Computed values

| compound | space group | system | method | remark | energy of formation [eV/atom] | experiment |
|---|---|---|---|---|---|---|
| Se3Te5 | Pm-3m, No. 221 | - | LDA | doubtful: it includes the strain energy of another functional's geometry | 0.0 | - |
| C6Hf3SiTi2 | P31m, No. 157 | - | PBE | doubtful: it includes the strain energy of another functional's geometry | -0.4 | - |
| MoN3W2 | P3m1, No. 156 | - | PBE | - | -0.1 | - |
| Cd6Hg2SSeTe6 | R3m, No. 160 | - | LDA | - | -0.3 | - |
| hexagonal Na3P | P63/mmc, No. 194 | - | PBE | - | -0.4 | formation enthalpy -32 kcal/mol (Na3As type) |
| INa | Fm-3m, No. 225 | - | TPSS | doubtful: it includes the strain energy of another functional's geometry | -1.4 | formation enthalpy -288 kJ/mol (298.16 K) |
| O4PdW | Cmmm, No. 65 | ultrathin sheet, 1L nanosheet | LDA | doubtful: it includes the strain energy of another functional's geometry | -1.6 | - |
| As3Ga2In | Imm2, No. 44 | - | SevenNet-0 (machine-learned potential) | - | -0.3 | - |
| Pt4NiPdSi3 | Pm | - | r2SCAN | doubtful: it includes the strain energy of another functional's geometry | -0.6 | - |
| rutile O2V | - | - | revPBE | doubtful: it includes the strain energy of another functional's geometry | -2.3 | formation enthalpy -713 kJ/mol, or -2.46 eV/atom (tetragonal) |
| S4Se2W3 | Cm, No. 8 | ultrathin sheet, 1L nanosheet | PBE+D3(BJ) | - | -0.7 | - |
| KNa3In4Te8 | P422 | - | PBEsol | - | -0.6 | - |
| Fe3TiV2 | P-3m1, No. 164 | - | PET-OMat-S (machine-learned potential) | - | -0.2 | - |
| CoNa2O4Sn | C2/m, No. 12 | - | PBE | - | -1.4 | - |
| GaIn2Sb3 | P3m1, No. 156 | - | PBE+D3(BJ) | doubtful: it includes the strain energy of another functional's geometry | 0.0 | - |
| MgO3S2Zn4 | Cm, No. 8 | - | r2SCAN | - | -1.5 | - |
| BrClTi | P4/nmm, No. 129 | - | PBEsol | doubtful: it includes the strain energy of another functional's geometry | -1.1 | - |
| HgMg3S2Se2 | P3m1, No. 156 | - | MACE-MPA-0 (machine-learned potential) | - | -1.0 | - |
| WSSe | P3m1 | sheet, 1 layer | PBEsol | doubtful: it includes the strain energy of another functional's geometry | -0.7 | - |
| SnGeSiN4 | Pm | - | r2SCAN | doubtful: it includes the strain energy of another functional's geometry | -0.3 | - |
| Al7As2P2Sb3 | R3m, No. 160 | - | PBEsol+D3 | doubtful: it includes the strain energy of another functional's geometry | -0.3 | - |
| PtCu2 | P21/m | - | PBEsol | - | -0.1 | - |
| Sn2Pt2Se3S5 | - | sheet | PET-OMAD-S (machine-learned potential) | - | -0.4 | - |
| S2TaTe2Ti | C2/m, No. 12 | - | PBE+D3(BJ) | - | -0.9 | - |
| AsBi2Cl3Cs4 | Cm, No. 8 | - | SCAN | doubtful: it includes the strain energy of another functional's geometry | -1.2 | - |
| IrSn2 | Fm-3m, No. 225 | - | PBEsol | - | -0.3 | - |
| BrCl11Cs4Pb4 | Pm, No. 6 | - | MS2 | doubtful: it includes the strain energy of another functional's geometry | -1.6 | - |
| AlC2CdTi4 | P-6m2, No. 187 | - | PET-OMat-S (machine-learned potential) | - | -0.7 | - |
| O4SiSn | I41md, No. 109 | - | TPSS | doubtful: it includes the strain energy of another functional's geometry | -2.1 | - |
| IrRu | P-3m1, No. 164 | - | PBE | doubtful: it includes the strain energy of another functional's geometry | 0.0 | - |
| In2N5Sc3 | C2/m, No. 12 | - | r2SCAN | - | -1.3 | - |
| Cu3Au-type MnNi3 | - | - | PBE | - | -0.1 | - |